Computed values

Ba3GeO5 (space group P4/ncc) by r2SCAN meta-GGA → bulk modulus 62 GPa
MgZnSi2P4 (space group I-4) by r2SCAN meta-GGA → bulk modulus 86 GPa
L12 FeNi3 by r2SCAN meta-GGA → bulk modulus 211 GPa
ZnNiSi2O6 (space group Pbca) by r²SCAN+U → bulk modulus 85 GPa
Cu8Ga7RhO16 (space group P1) by r2SCAN meta-GGA → bulk modulus 71 GPa
sphalerite (ZnS) by r²SCAN+rVV10 → bulk modulus 81 GPa [lab value: bulk modulus 77.1 GPa (sphalerite, 298 K, adiabatic)]
Cu2HgSnTe4 (space group I-4) by r²SCAN+rVV10 → bulk modulus 52 GPa
HoZrPt6 (space group Fm-3m) by r2SCAN meta-GGA → bulk modulus 218 GPa
BaCuGa (space group P-6m2) by r2SCAN meta-GGA → bulk modulus 42 GPa
Ba2AgScO4 (space group P4/mmm) by r²SCAN+rVV10 → bulk modulus 95 GPa
Nb3AsTe3 (space group P63/m) by r²SCAN+rVV10 → bulk modulus 76 GPa
B1 GdN by r²SCAN+rVV10 → bulk modulus 163 GPa
Fe3NiSi (space group C2/m) by r2SCAN meta-GGA → bulk modulus 192 GPa
TlBS2 (space group R-3m) by r²SCAN+rVV10 → bulk modulus 29 GPa
Ti8O15 (space group P-1) by r2SCAN meta-GGA → bulk modulus 203 GPa
Ca2Ag2Hg (space group P4/mbm) by r²SCAN+rVV10 → bulk modulus 47 GPa
LiAgIn2S4 (space group I-4) by r²SCAN+rVV10 → bulk modulus 50 GPa
Ru3AuAl4 (space group Pmmm) by r2SCAN meta-GGA → bulk modulus 203 GPa
Ti3P-type Nb3Si (space group P4_2/n) by r2SCAN meta-GGA → bulk modulus 190 GPa
orthorhombic Co2Si by DFT (PBEsol) → bulk modulus 253 GPa
Ca4MnO6 (space group R-3c) by r2SCAN meta-GGA → bulk modulus 125 GPa
Ag7ZnCr8Hf8S32 (space group Fmm2) by r2SCAN meta-GGA → bulk modulus 77 GPa
Pt2Au (space group P-3m1) by r2SCAN meta-GGA → bulk modulus 229 GPa
La2Al2Ge3 (space group C2/m) by r²SCAN+rVV10 → bulk modulus 73 GPa